With HSE06 on r2SCAN geometries, we obtain for an In atom (neighbours O at 2.01, 2.04 and 2.07 Å; H at 1.77 Å; nearest metal Ga at 3.32 Å; 1.77 Å from the defect) at an O vacancy holding two H (charge +2; as one H on metal and a hydroxyl; the missing O was bonded to 3 In; nearest metals In at 1.8 Å, In at 2.3 Å, In at 2.3 Å, In at 3.2 Å and In at 3.6 Å) in amorphous In-Ga-Zn oxide (In:Ga:Zn = 10:1:1) (remark: such values missed their lab check, which had only other elements; a learned potential made the glass) a ¹¹⁵In C_Q of -66 MHz and an asymmetry parameter of the nuclear quadrupole interaction of 0.81.
Calculations on an In atom (bonded to 5 O; to 6 O without the defect; 3.18 Å from the defect) at interstitial H (charge -1; as H on metal; nearest metals Zn at 1.7 Å, In at 2.1 Å, Ga at 2.2 Å, In at 3.2 Å and In at 3.7 Å) in amorphous In-Ga-Zn oxide (In:Ga:Zn = 4:1:1) with r²SCAN (remark: such values missed their lab check, which had only other elements; a learned potential made the glass; usually not the lowest form at this charge; includes a lasting rearrangement of the glass) yield a ¹¹⁵In C_Q of 199 MHz and an asymmetry parameter of the nuclear quadrupole interaction of 0.43.
With LAK on r2SCAN geometries, we obtain for an In atom (bonded to 6 O; 3.93 Å from the defect) at interstitial H (charge -1; as H on metal; nearest metals Ga at 1.6 Å, Ga at 2.4 Å, Ga at 2.7 Å, Ga at 2.8 Å and Zn at 3.4 Å) in amorphous mixed oxide of indium, gallium and zinc in the atomic proportions 1:2:1 (remark: such values missed their lab check, which had only other elements; a learned potential made the glass; usually not the lowest form at this charge) a ¹¹⁵In C_Q of 133 MHz.
With LAK on r2SCAN geometries, we obtain for an In atom (bonded to 5 O; 3.09 Å from the defect) at interstitial H (charge +1; as a hydroxyl; nearest metals Zn at 2.4 Å, In at 2.6 Å, In at 2.9 Å, In at 3.1 Å and Ga at 3.2 Å) in a-InGaZnO₄ at a low density of 5.24 g/cm³ (remark: such values missed their lab check, which had only other elements; a learned potential made the glass) a ¹¹⁵In C_Q of 226 MHz.
Calculations on an In atom (bonded to 5 O; 3.66 Å from the defect) at interstitial H (charge +1; as a hydroxyl; nearest metals Zn at 2.6 Å, In at 2.6 Å, In at 2.6 Å, Zn at 3.0 Å and Ga at 3.0 Å) in amorphous mixed oxide of indium, gallium and zinc in the atomic proportions 2:1:1 with LAK on r2SCAN geometries (remark: such values missed their lab check, which had only other elements; a learned potential made the glass) yield a ¹¹⁵In C_Q of 157 MHz.
With HSE06 on r2SCAN geometries, we obtain for an In atom (bonded to 6 O; to 7 O without the defect; 3.52 Å from the defect) at an O vacancy (charge +2; the missing O was bonded to 3 In; nearest metals In at 2.1 Å, In at 2.5 Å, In at 3.3 Å, In at 3.4 Å and In at 3.5 Å) in amorphous In₂O₃ (remark: such values missed their lab check, which had only other elements; a learned potential made the glass; includes a lasting rearrangement of the glass) a ¹¹⁵In C_Q of -160 MHz.
Calculations on an In atom (bonded to 5 O at 2.05 to 2.26 Å) in amorphous mixed oxide of indium, gallium and zinc in the atomic proportions 2:1:2 (pristine, quenched model 1) with r²SCAN (remark: such values missed their lab check, which had only other elements; a learned potential made the glass) yield a ¹¹⁵In C_Q of -259 MHz and an asymmetry parameter of the nuclear quadrupole interaction of 0.72.
Calculations on an In atom (bonded to 5 O; 3.06 Å from the defect) at interstitial H (charge +1; as a hydroxyl; nearest metals Ga at 2.3 Å, Zn at 2.4 Å, Zn at 2.5 Å, Zn at 2.6 Å and In at 3.1 Å) in amorphous mixed oxide of indium, gallium and zinc in the atomic proportions 1:1:2 with r²SCAN (remark: such values missed their lab check, which had only other elements; a learned potential made the glass) yield a ¹¹⁵In C_Q of -204 MHz and an asymmetry parameter of the nuclear quadrupole interaction of 0.83.